| crystal | symmetry | theory | phonon energy below which half of the resistivity at 77 K lies [meV] |
|---|---|---|---|
| Ba2NiSi3 | P-62m | r²SCAN | 9.5 |
| NiAs-type nickel bismuthide | - | r²SCAN | 10 |